| compound | symmetry | case | method | remark | result |
|---|---|---|---|---|---|
| Ir1 S1 Si1 | P2₁/c | arsenic on the sulfur site | r2SCAN with HSE06 band edges | further charges may be stable | number of unpaired electrons in the 0 charge state 1; number of unpaired electrons in the -1 charge state 0.00 |
| Br7 Cs2 Ge2 Rb1 | C2/m | germanium monovacancy | r2SCAN+rVV10 with HSE06 band edges | further charges may be stable | number of unpaired electrons in the -1 charge state 1; number of unpaired electrons in the -2 charge state 0.00 |